| formula | symmetry | case | functional | remark | result |
|---|---|---|---|---|---|
| Ru-Co-Rh-Al compound Ru<sub>3</sub>CoRh<sub>2</sub>Al<sub>6</sub> | No. 65 | neutral Ru vacancy (V<sub>Ru</sub>) (site 1 of 2), periodic cell with 36 atoms | r2SCAN+rVV10 | - | mean density of states in a window of roughly ±0.4 eV centred on E<sub>F</sub> 0.399 states/eV per atom |
| Mg-Rh compound Mg<sub>2</sub>Rh | No. 139 | neutral Rh vacancy (V<sub>Rh</sub>), periodic cell with 27 atoms | SG4 | - | mean density of states in a window of roughly ±0.4 eV centred on E<sub>F</sub> 0.366 states/eV per atom |
| barium aluminum oxide Ba<sub>3</sub>AlO<sub>5</sub> | No. 140 | Pb incorporated on the Al sublattice (Pb<sub>Al</sub>), site fraction 1/8 | optB86b-vdW | - | mean density of states in a window of roughly ±0.4 eV centred on E<sub>F</sub> 0.802 states/eV per atom |
| In-Ga-Sn compound In<sub>5</sub>Ga<sub>2</sub>Sn<sub>4</sub> | No. 12 | Pb incorporated on the Sn sublattice (Pb<sub>Sn</sub>) (8-fold site), site fraction 1/12 | MS-B86bl | doubtful | mean density of states in a window of roughly ±0.4 eV centred on E<sub>F</sub> 0.446 states/eV per atom |
| Hf-Fe-Pt compound HfFe<sub>4</sub>Pt | No. 216 | - | r2SCAN | - | mean density of states in a window of roughly ±0.4 eV centred on E<sub>F</sub> 0.696 states/eV per atom; spin polarisation of the electronic states near the Fermi level -51.74 %; largest on-site spin moment 2.634 Bohr magnetons |
| C14 ZrV<sub>2</sub> | - | - | r2SCAN | - | mean density of states in a window of roughly ±0.4 eV centred on E<sub>F</sub> 1.644 states/eV per atom |
| Mg2Si | Pnma | - | AM05 | - | mean density of states in a window of roughly ±0.4 eV centred on E<sub>F</sub> 0.231 states/eV per atom |
| Cu3Au-type Mn<sub>3</sub>Ge | - | Co incorporated on the Mn sublattice (Co<sub>Mn</sub>), site fraction 1/24 | r2SCAN | - | mean density of states in a window of roughly ±0.4 eV centred on E<sub>F</sub> 0.718 states/eV per atom; spin polarisation of the electronic states near the Fermi level -30.51 %; total magnetic moment per cell 72.48 Bohr magnetons; largest on-site spin moment 3.311 Bohr magnetons |
| calcium copper zinc silicide Ca<sub>2</sub>CuZn<sub>4</sub>Si<sub>3</sub> | No. 21 | Sb incorporated on the Si sublattice (Sb<sub>Si</sub>) (4-fold site), site fraction 1/9 | BEEF-vdW | - | mean density of states in a window of roughly ±0.4 eV centred on E<sub>F</sub> 0.270 states/eV per atom |
| cubic perovskite BaNbO3 | Pm-3m | Ta substituting for Nb, 1 in 8 | PBEsol | doubtful: the k-mesh, or the interpolation on it, may be too coarse | mean density of states in a window of roughly ±0.4 eV centred on E<sub>F</sub> 0.275 states/eV per atom |
| Zr5C4N | C2/m | Ge substituting for C (site 2 of 2), 1 in 12 | HISS | - | mean density of states in a window of roughly ±0.4 eV centred on E<sub>F</sub> 0.131 states/eV per atom |
| Rh-Al compound RhAl<sub>3</sub> | No. 194 | Ga incorporated on the Al sublattice (Ga<sub>Al</sub>) (3-fold site), site fraction 1/24 | HSE06 | - | mean density of states in a window of roughly ±0.4 eV centred on E<sub>F</sub> 0.170 states/eV per atom |
| platinum indium phosphide Pt<sub>8</sub>In<sub>2</sub>P | No. 65 | Pb incorporated on the In sublattice (Pb<sub>In</sub>), site fraction 1/6 | r2SCAN+SOC | - | mean density of states in a window of roughly ±0.4 eV centred on E<sub>F</sub> 0.372 states/eV per atom |
| Pt-Cu compound Pt<sub>3</sub>Cu | No. 12 | neutral N interstitial (N<sub>i</sub>), periodic cell with 36 atoms | r2SCAN | - | mean density of states in a window of roughly ±0.4 eV centred on E<sub>F</sub> 0.891 states/eV per atom |
| tantalum niobium nickel silicide TaNbNi<sub>2</sub>Si<sub>2</sub> | No. 31 | - | r2SCAN | - | mean density of states in a window of roughly ±0.4 eV centred on E<sub>F</sub> 0.562 states/eV per atom; modulus of rigidity (Hill average) 106.1 GPa; isotropic Young's modulus in the Voigt–Reuss–Hill (VRH) scheme 275.9 GPa; NbNiSi–TaNiSi mixing energy (Pnma endmembers as reference) -0.915 meV/atom; Hill-averaged Poisson ratio 0.300; polycrystalline longitudinal sound velocity 6.317 km s⁻¹ |
| Ca-Mg-Ag compound Ca<sub>3</sub>Mg<sub>7</sub>Ag<sub>4</sub> | No. 12 | - | LDA | - | mean density of states in a window of roughly ±0.4 eV centred on E<sub>F</sub> 0.533 states/eV per atom |
| Ta-Nb-Mo-Al compound TaNbMoAl<sub>9</sub> | No. 8 | - | PBEsol | - | mean density of states in a window of roughly ±0.4 eV centred on E<sub>F</sub> 0.272 states/eV per atom; spin polarisation of the electronic states near the Fermi level 10.20 %; largest on-site spin moment 0.330 Bohr magnetons |
| hafnium chromium arsenide HfCrAs | No. 157 | - | r2SCAN | - | mean density of states in a window of roughly ±0.4 eV centred on E<sub>F</sub> 0.747 states/eV per atom |
| In4B4P2Sb3As3 | Fmm2 | - | MS-PBEl | - | mean density of states in a window of roughly ±0.4 eV centred on E<sub>F</sub> 0.072 states/eV per atom |
| Co-In compound CoIn<sub>4</sub> | No. 221 | - | mBEEF | - | mean density of states in a window of roughly ±0.4 eV centred on E<sub>F</sub> 0.425 states/eV per atom |
| Ba-Al compound Ba<sub>7</sub>Al<sub>13</sub> | No. 164 | - | HSE06 | - | mean density of states in a window of roughly ±0.4 eV centred on E<sub>F</sub> 0.373 states/eV per atom |
| Mg-Rh-Ag compound Mg<sub>6</sub>RhAg | No. 139 | - | HISS | - | mean density of states in a window of roughly ±0.4 eV centred on E<sub>F</sub> 0.281 states/eV per atom |
| yttrium germanide YGe<sub>2</sub> | No. 70 | - | r2SCAN | - | mean density of states in a window of roughly ±0.4 eV centred on E<sub>F</sub> 0.340 states/eV per atom |
| scandium tin nitride Sc<sub>3</sub>SnN<sub>2</sub> | No. 194 | - | HSEsol | - | mean density of states in a window of roughly ±0.4 eV centred on E<sub>F</sub> 0.189 states/eV per atom |
| zirconium niobium carbide Zr<sub>2</sub>Nb<sub>2</sub>C<sub>3</sub> | No. 12 | - | SOGGA11 | - | mean density of states in a window of roughly ±0.4 eV centred on E<sub>F</sub> 0.338 states/eV per atom |
| Zr-In compound Zr<sub>5</sub>In<sub>3</sub> | No. 193 | neutral Zr vacancy (V<sub>Zr</sub>) (8-fold site), periodic cell with 32 atoms | r2SCAN+SOC | - | mean density of states in a window of roughly ±0.4 eV centred on E<sub>F</sub> 1.003 states/eV per atom |
| La3Al2O7 | I4/mmm | Sn substituting for Al, 1 in 8 | BEEF-vdW | - | mean density of states in a window of roughly ±0.4 eV centred on E<sub>F</sub> 0.343 states/eV per atom |
| Zr-Nb-Sn compound Zr<sub>3</sub>Nb<sub>2</sub>Sn<sub>3</sub> | No. 193 | In incorporated on the Sn sublattice (In<sub>Sn</sub>), site fraction 1/12 | r2SCAN+SOC | - | mean density of states in a window of roughly ±0.4 eV centred on E<sub>F</sub> 0.625 states/eV per atom |
| Mg-Y-Sc compound Mg<sub>14</sub>YSc | No. 123 | neutral H interstitial (H<sub>i</sub>), periodic cell with 64 atoms | HISS | - | mean density of states in a window of roughly ±0.4 eV centred on E<sub>F</sub> 0.406 states/eV per atom |
| La2RuN3 | Immm | neutral N vacancy (next to 2 Ru), 30-atom cell | r2SCAN | - | mean density of states in a window of roughly ±0.4 eV centred on E<sub>F</sub> 0.520 states/eV per atom |
| hafnium vanadium tantalum carbide Hf<sub>2</sub>VTa<sub>6</sub>C<sub>6</sub> | No. 71 | - | r2SCAN | - | mean density of states in a window of roughly ±0.4 eV centred on E<sub>F</sub> 0.349 states/eV per atom; spin polarisation of the electronic states near the Fermi level -0.06 %; largest on-site spin moment 0.879 Bohr magnetons; HfTa<sub>2</sub>C<sub>2</sub>–VTa<sub>2</sub>C<sub>2</sub> mixing energy (Immm endmembers as reference) 34.30 meV/atom |
| barium tantalum tin oxide Ba<sub>3</sub>TaSn<sub>2</sub>O<sub>9</sub> | No. 123 | neutral Ta self-interstitial (Ta<sub>i</sub>), periodic cell with 30 atoms | HSE06 | - | mean density of states in a window of roughly ±0.4 eV centred on E<sub>F</sub> 0.057 states/eV per atom |